At the PET-OMAD-S (machine-learned potential) level, TiNbWN₃ (space group Cm) shows a bulk modulus of 309 GPa. At the PET-OMat-S (machine-learned potential) level, CaNa₂SiSTe₃ (space group Cm) shows a formation energy of -0.91 eV per atom. At the SG4 level, V₂CGa (space group R3̄m) shows a volume of 11.7 Å³ per atom. According to HSE06, Na₂LaTlI₆ (space group R3) has a calculated smallest direct gap of 4.058 eV. At the rMS-RPBEl level, Ag₂GaAlSe₄ (space group I4̄2m) shows a calculated band gap of 0.51 eV. At the HISS level, NiPt₅Fe₂ (space group I4/mmm) (biaxial ε∥ = -3.6%, (001) plane) shows a density of states within about 0.2 eV of the Fermi level of 0.300 states/eV per atom, a spin polarisation near the Fermi level of 9.83 %, a largest spin moment on one atom of 3.583 μB, an energy relative to the unstrained cell of 34.84 meV/atom and a mean in-plane stress, positive in tension of -11.78 GPa. At the AM05 level, Al₂SiTe (space group I4̄2d) (remark: doubtful: it includes the strain energy of another functional's geometry) shows a formation energy of -0.05 eV per atom. According to HSE06, LiRhIn₂ (space group Fm3̄m) (remark: without LO-TO splitting) has a highest zone-center phonon of 345 cm⁻¹. At the r2SCAN level, RbNaCu₂Se₂ (space group P3̄m1) shows an electron effective mass of 0.11 electron masses. At the PBEsol level, TaRuCoMg (space group F4̄3m) shows an elastic Debye temperature of 427.4 K. At the PBEsol level, TaMoVCrC2 (space group P4mm) shows a formation energy of -0.32 eV per atom. According to PET-MAD-S 1.6 (machine-learned potential), CaY₂SnC (space group P4/mmm) has a volume of 23.7 Å³ per atom. According to GFN1-xTB (tight binding), Ir7Al (space group Fm-3m) (remark: without LO-TO splitting) has a highest zone-center phonon of 271 cm⁻¹. According to rVV10, Sn₃PtS₄Se₂Te₂ (space group Cm) (remark: doubtful: the gap is so narrow that the bands may be inverted) has a hole mass (harmonic mean over directions) of 0.217 m_e. According to RPA@r2SCAN, 6R-PbI₂ has a formation energy of -0.88 eV per atom. Experimentally, PbI2 (P-3m1) has a formation enthalpy of -175.48 kJ/mol, or -0.60624 eV/atom (298 K). At the HSE06 level, MgCdTe2 (space group P-4m2) (-1.5% biaxial strain in the (001) plane) shows a calculated smallest direct gap of 2.313 eV. At the BEEF-vdW level, cubic antiperovskite Ca₃GeO (space group Pm3̄m) (+0.75% axial strain in the [001] direction) (remark: without LO-TO splitting) shows a highest zone-center phonon of 321 cm⁻¹. According to OFR2, Ni₂AuZn₃ (space group P4/mmm) (cell parameters taken from Ni₂AuCu₃) (remark: doubtful) has a density of states within about 0.2 eV of the Fermi level of 0.419 states/eV per atom. At the LDA level, CaTi2N3 (space group Immm) (remark: doubtful: it includes the strain energy of another functional's geometry) shows a formation energy of -1.83 eV per atom. According to HSE06+BSE, antifluorite K₂O (space group Fm3̄m) has a binding energy of the lowest direct exciton of 0.787 eV, an energy of the lowest bright exciton of 2.860 eV and a refractive index at 589 nm with excitons of 2.085. According to r2SCAN, ordered In₀.₂₅Al₀.₇₅Sb (space group Pmm2) (-1.6% axial strain in the [100] direction) has an energy relative to the unstrained cell of 1.992 meV/atom and a uniaxial stress, positive in tension of -1.306 GPa. According to r2SCAN, Ba₄As₂HBr (space group R3̄m) (biaxial ε∥ = +3%, (0001) plane) has a static dielectric constant of 19.7. At the vdW-DF-cx level, Au₃Li (space group P4/mmm) (cell parameters taken from Au₃Zn) (remark: doubtful) shows a mean Fermi velocity of 8.989 10⁵ m/s. At the PBEsol level, In₂GaAl₃Sb₆ (space group P3m1) shows a lowest optical phonon at the zone centre (negative if imaginary) of 25.40 cm⁻¹, a mean lattice thermal conductivity at 300 K of 9.807 W/(m K), a lattice thermal conductivity across the c axis at 300 K of 11.73 W/(m K) and a mean lattice thermal conductivity at 300 K with a single isotope of each element of 9.911 W/(m K).